Calculated properties

Calculations on Ga₇YP₈ (space group P3m1) with RPBE yield a formation enthalpy of -0.5 eV atom⁻¹. Calculations on CO2 (space group C2/c) with DFT-PBE yield a formation enthalpy of -0.8 eV atom⁻¹. With PET-OMat-S (machine-learned potential), we obtain for LaNi₂PbSi (space group I4mm) a formation enthalpy of -0.5 eV atom⁻¹. With SevenNet-0 (machine-learned potential), we obtain for KAgH2O2 (space group Pma2) a formation enthalpy of -0.9 eV atom⁻¹. With DFT-PBE, we obtain for MnFeNi6 (space group P4/mmm) a formation enthalpy of -0.1 eV atom⁻¹. Calculations on TlAuS₂ (space group P6₃/mmc) with DFT (r2SCAN) (remark: doubtful: it includes the strain energy of another functional's geometry) yield a formation enthalpy of 0.0 eV atom⁻¹. With DFT-PBEsol, we obtain for NbMo3N4 (space group P-3m1) (remark: doubtful: it includes the strain energy of another functional's geometry) a formation enthalpy of -0.8 eV atom⁻¹. Calculations on La2Al2I (space group P63/mmc) with PET-OMat-S (machine-learned potential) yield a formation enthalpy of -0.8 eV atom⁻¹. With WC, we obtain for TaMoCo₆ (space group P4/mmm) a formation enthalpy of -0.2 eV atom⁻¹. With DFT-PBE, we obtain for ZrTi₂Nb₂N₅ (space group R3m) a formation enthalpy of -1.4 eV atom⁻¹. With DFT-PBEsol, we obtain for PbSiCSn (space group Pmn2₁) a formation enthalpy of 0.2 eV atom⁻¹. Calculations on HfTiTaN₃ (space group P3̄m1) (P3̄m1 site ordering, fraction of unlike pairs = 33%) with optB88-vdW (remark: doubtful: it includes the strain energy of another functional's geometry) yield a formation enthalpy of -1.6 eV atom⁻¹. With DFT (LDA), we obtain for TiSnS₄ (space group P3̄m1) (remark: doubtful: it includes the strain energy of another functional's geometry) a formation enthalpy of -0.9 eV atom⁻¹. Calculations on ordered CaZr₀.₅Ti₀.₅O₃ (space group Amm2) with SevenNet-l3i5+D3(BJ) (machine-learned potential) yield a formation enthalpy of -3.2 eV atom⁻¹. Calculations on BaBSiH (space group P3m1) with PET-OMat-S (machine-learned potential) yield a formation enthalpy of -0.1 eV atom⁻¹. With PBE+U, we obtain for Li₃Co₄SnO₈ (space group C2/m) a formation enthalpy of -1.7 eV atom⁻¹. With DFT-PBE, we obtain for Au₄CuIn₂Sn (space group Pmm2) (remark: doubtful: it includes the strain energy of another functional's geometry) a formation enthalpy of -0.1 eV atom⁻¹. With r2SCAN+rVV10, we obtain for ordered Zr₀.₂₅Ti₀.₇₅Si (space group Pmm2) (remark: doubtful: it includes the strain energy of another functional's geometry) a formation enthalpy of -0.5 eV atom⁻¹. With WC, we obtain for rocksalt GeC (remark: doubtful: it includes the strain energy of another functional's geometry) a formation enthalpy of 1.2 eV atom⁻¹. With DFT-PBEsol, we obtain for GeTaNbO₆ (space group P4₂nm) a formation enthalpy of -2.4 eV atom⁻¹. With DFT (LDA), we obtain for MgGePb₂N₄ (space group Ama2) (remark: doubtful: it includes the strain energy of another functional's geometry) a formation enthalpy of 0.0 eV atom⁻¹. With SCAN, we obtain for IrIn₆Ge₂O₈ (space group Fm3̄m) (remark: doubtful: it includes the strain energy of another functional's geometry) a formation enthalpy of -1.4 eV atom⁻¹. With DFT (r2SCAN), we obtain for MnRu₃ (space group P4/mmm) (remark: doubtful) a formation enthalpy of 0.2 eV atom⁻¹. With MACE-MPA-0 (machine-learned potential), we obtain for NiZnTe2 (space group R3m) a formation enthalpy of -0.2 eV atom⁻¹. Calculations on Ge₂N₂O (space group Cmc2₁) with SevenNet-0 (machine-learned potential) yield a formation enthalpy of -0.6 eV atom⁻¹. With DFT (LDA), we obtain for Ba₂PbSnO₆ (space group Fm3̄m) a formation enthalpy of -2.3 eV atom⁻¹. With DFT (LDA), we obtain for SnSi5 (space group P3m1) a formation enthalpy of 0.1 eV atom⁻¹. Calculations on Co₂Pd (space group I4/mcm) with DFT (LDA) (remark: doubtful: it includes the strain energy of another functional's geometry) yield a formation enthalpy of 0.5 eV atom⁻¹. Calculations on LaBiTi₂O₆ (space group R32) with RPBE yield a formation enthalpy of -2.5 eV atom⁻¹. With DFT-PBE, we obtain for ordered PbS₀.₅Se₀.₅ (space group Imma) (remark: doubtful: it includes the strain energy of another functional's geometry) a formation enthalpy of -0.5 eV atom⁻¹. With DFT-PBEsol, we obtain for NiZn (space group R3̄m) (initial space group C2/m) (remark: doubtful: it includes the strain energy of another functional's geometry) a formation enthalpy of -0.1 eV atom⁻¹. With DFT (LDA), we obtain for SnSi3C2Ge2 (space group Pmm2) (remark: doubtful: it includes the strain energy of another functional's geometry) a formation enthalpy of 0.4 eV atom⁻¹.